{"formula": "intermetallic Pt6Cu2Al", "sg": "P42/mnm, tetragonal", "xc": "r²SCAN", "energy of formation [eV/atom]": -0.42}